Q: What does r²SCAN+rVV10//rev-vdW-DF2 give for beta1-ZnNi (P4/mmm) (remark: not checked against measurements)?
A: The free energy of formation at 200 °C from harmonic phonons is -0.237 eV per atom, the free energy of formation at 300 °C from harmonic phonons is -0.233 eV per atom and the free energy of formation at 400 °C from harmonic phonons is -0.229 eV per atom.

Task: estimate the RPBE//rev-vdW-DF2 result for beta-TiCl3 (remark: not checked against measurements; has imaginary modes; open d shells are described poorly without a U).
Answer: harmonic ΔG of formation from Ti(s) + Cl2(g) at 200 °C and 1 bar Cl2 -1.248 eV per atom, harmonic ΔG of formation from Ti(s) + Cl2(g) at 300 °C and 1 bar Cl2 -1.190 eV per atom and harmonic ΔG of formation from Ti(s) + Cl2(g) at 400 °C and 1 bar Cl2 -1.134 eV per atom

Task: estimate the r²SCAN+rVV10//rev-vdW-DF2 result for L12 Ni3Si (remark: not checked against measurements).
Answer: free energy of formation at 200 °C from harmonic phonons -0.452 eV per atom, free energy of formation at 300 °C from harmonic phonons -0.453 eV per atom and free energy of formation at 400 °C from harmonic phonons -0.455 eV per atom

Q: What does optB88-vdW//rev-vdW-DF2 give for delta-MoN (P63mc) (remark: not checked against measurements)?
A: The harmonic ΔG of formation from Mo(s) + N2(g) at 200 °C and 1 bar N2 is -0.359 eV per atom, the harmonic ΔG of formation from Mo(s) + N2(g) at 300 °C and 1 bar N2 is -0.315 eV per atom and the harmonic ΔG of formation from Mo(s) + N2(g) at 400 °C and 1 bar N2 is -0.271 eV per atom.

Task: estimate the RPBE//rev-vdW-DF2 result for WOF3 (P212121) (remark: not checked against measurements; open d shells are described poorly without a U).
Answer: Gibbs free energy of formation at 200 °C in the harmonic approximation, from solid W, O2 gas at 1 bar and F2 gas at 1 bar -1.971 eV per atom, Gibbs free energy of formation at 300 °C in the harmonic approximation, from solid W, O2 gas at 1 bar and F2 gas at 1 bar -1.906 eV per atom and Gibbs free energy of formation at 400 °C in the harmonic approximation, from solid W, O2 gas at 1 bar and F2 gas at 1 bar -1.842 eV per atom

Q: What does r²SCAN+rVV10//rev-vdW-DF2 give for RhP3 (Im-3) (remark: not checked against measurements)?
A: The ΔGf at T = 200 °C (harmonic, reference states: solid Rh, black P) is -0.636 eV per atom, the ΔGf at T = 300 °C (harmonic, reference states: solid Rh, black P) is -0.629 eV per atom and the ΔGf at T = 400 °C (harmonic, reference states: solid Rh, black P) is -0.623 eV per atom.

Q: What does optB88-vdW//rev-vdW-DF2 give for fluorite-type Al2Pt (Fm-3m) (remark: not checked against measurements)?
A: The free energy of formation at 200 °C from harmonic phonons is -0.941 eV per atom, the free energy of formation at 300 °C from harmonic phonons is -0.937 eV per atom and the free energy of formation at 400 °C from harmonic phonons is -0.933 eV per atom.

Task: estimate the r²SCAN+rVV10//rev-vdW-DF2 result for Pt3O4 (Pm-3n) (remark: not checked against measurements; open d shells are described poorly without a U).
Answer: harmonic ΔG of formation from Pt(s) + O2(g) at 200 °C and 1 bar O2 -0.311 eV per atom, harmonic ΔG of formation from Pt(s) + O2(g) at 300 °C and 1 bar O2 -0.258 eV per atom and harmonic ΔG of formation from Pt(s) + O2(g) at 400 °C and 1 bar O2 -0.205 eV per atom

Task: estimate the r²SCAN+rVV10//rev-vdW-DF2 result for Pd3B (Pnma) (remark: not checked against measurements; counts from a falsely ferromagnetic state of an element).
Answer: free energy of formation at 200 °C from harmonic phonons -0.291 eV per atom, free energy of formation at 300 °C from harmonic phonons -0.294 eV per atom and free energy of formation at 400 °C from harmonic phonons -0.297 eV per atom

Q: What does optB88-vdW//rev-vdW-DF2 give for cubic Cu3N (remark: not checked against measurements)?
A: The harmonic ΔG of formation from Cu(s) + N2(g) at 200 °C and 1 bar N2 is 0.319 eV per atom, the harmonic ΔG of formation from Cu(s) + N2(g) at 300 °C and 1 bar N2 is 0.336 eV per atom and the harmonic ΔG of formation from Cu(s) + N2(g) at 400 °C and 1 bar N2 is 0.354 eV per atom.

Task: estimate the optB88-vdW//rev-vdW-DF2 result for C40 VSi2 (P6222) (remark: not checked against measurements).
Answer: free energy of formation at 200 °C from harmonic phonons -0.302 eV per atom, free energy of formation at 300 °C from harmonic phonons -0.297 eV per atom and free energy of formation at 400 °C from harmonic phonons -0.293 eV per atom

Q: What does rev-vdW-DF2 give for cubic Co3O4 (remark: not checked against measurements; open d shells are described poorly without a U)?
A: The harmonic ΔG of formation from Co(s) + O2(g) at 200 °C and 1 bar O2 is -0.883 eV per atom, the harmonic ΔG of formation from Co(s) + O2(g) at 300 °C and 1 bar O2 is -0.827 eV per atom and the harmonic ΔG of formation from Co(s) + O2(g) at 400 °C and 1 bar O2 is -0.771 eV per atom.

Task: estimate the rev-vdW-DF2 result for Pt3I8 (P41212) (remark: not checked against measurements).
Answer: harmonic ΔG of formation from Pt(s) + I2(g) at 200 °C and 1 bar I2 -0.118 eV per atom, harmonic ΔG of formation from Pt(s) + I2(g) at 300 °C and 1 bar I2 -0.061 eV per atom and harmonic ΔG of formation from Pt(s) + I2(g) at 400 °C and 1 bar I2 -0.005 eV per atom

Task: estimate the optB88-vdW//rev-vdW-DF2 result for Ti3O (P-31c) (remark: not checked against measurements).
Answer: harmonic ΔG of formation from Ti(s) + O2(g) at 200 °C and 1 bar O2 -1.385 eV per atom, harmonic ΔG of formation from Ti(s) + O2(g) at 300 °C and 1 bar O2 -1.357 eV per atom and harmonic ΔG of formation from Ti(s) + O2(g) at 400 °C and 1 bar O2 -1.329 eV per atom

Q: What does RPBE//rev-vdW-DF2 give for pyrite PtP2 (remark: not checked against measurements)?
A: The ΔGf at T = 200 °C (harmonic, reference states: solid Pt, black P) is -0.652 eV per atom, the ΔGf at T = 300 °C (harmonic, reference states: solid Pt, black P) is -0.643 eV per atom and the ΔGf at T = 400 °C (harmonic, reference states: solid Pt, black P) is -0.634 eV per atom.

Task: estimate the r²SCAN+rVV10//rev-vdW-DF2 result for L12 ZnPt3 (remark: not checked against measurements).
Answer: free energy of formation at 200 °C from harmonic phonons -0.355 eV per atom, free energy of formation at 300 °C from harmonic phonons -0.354 eV per atom and free energy of formation at 400 °C from harmonic phonons -0.353 eV per atom

Q: What does rev-vdW-DF2 give for TaBr5 (Pnma) (remark: not checked against measurements)?
A: The harmonic ΔG of formation from Ta(s) + Br2(g) at 200 °C and 1 bar Br2 is -0.856 eV per atom, the harmonic ΔG of formation from Ta(s) + Br2(g) at 300 °C and 1 bar Br2 is -0.793 eV per atom and the harmonic ΔG of formation from Ta(s) + Br2(g) at 400 °C and 1 bar Br2 is -0.731 eV per atom.

Q: What does rev-vdW-DF2 give for triclinic RuP4 (remark: not checked against measurements)?
A: The ΔGf at T = 200 °C (harmonic, reference states: solid Ru, black P) is -0.437 eV per atom, the ΔGf at T = 300 °C (harmonic, reference states: solid Ru, black P) is -0.431 eV per atom and the ΔGf at T = 400 °C (harmonic, reference states: solid Ru, black P) is -0.425 eV per atom.